Calculated properties

Formula & Symmetry & System & Theory & Remark & Result \\
\hline
trigonal Pb$_4$HgSnS$_6$ & P$\bar{3}$m1, #164 & - & r2SCAN+rVV10 & - & volume 24.8 Å^3/atom \\
KBiHf2O6 & Amm2 & +1.5% biaxial strain in the (001) plane & DFT (PBE) & doubtful & elastic strain energy 5.458 meV per atom \\